Calculated properties

Within r²SCAN, DB_N (Si–N–Si site) in the vicinity of the SiO2-on-Si3N4 interface (6.6 Å into the amorphous Si3N4 from interface 2) (remark: one site in one model; shallow levels aren't counted) is found to have a stable charge with the Fermi level at the VBM of amorphous Si3N4 of 1 e and a stable charge with the Fermi level at the CBM of amorphous Si3N4 of -1 e.